DFT results

Formula; Symmetry; Case; Method; Mean lattice thermal conductivity at 300 K by the Boltzmann equation in r2SCAN, with one element's mass changed [W/(m K)]; Lattice thermal conductivity in its best direction at 300 K by the Boltzmann equation in r2SCAN, with one element's mass changed [W/(m K)]; Lattice thermal conductivity in its worst direction at 300 K by the Boltzmann equation in r2SCAN, with one element's mass changed [W/(m K)]; Ratio of the best direction's lattice thermal conductivity to the worst's at 300 K by the Boltzmann equation in r2SCAN, with one element's mass changed; Mean lattice thermal conductivity with one isotope of each element at 300 K by the Boltzmann equation in r2SCAN, with one element's mass changed [W/(m K)]; Mean width of the phonons, as a share of their frequency, at 300 K by the Boltzmann equation in r2SCAN, with one element's mass changed [%]
SnGeSeS; Pmc2_1; temperature: 300, mass of: Sn, mass: 72.6; Boltzmann equation in r2SCAN+rVV10, with Sn's mass set to 72.6; 2.52; 4.53; 1.27; 3.57; 2.58; 1.90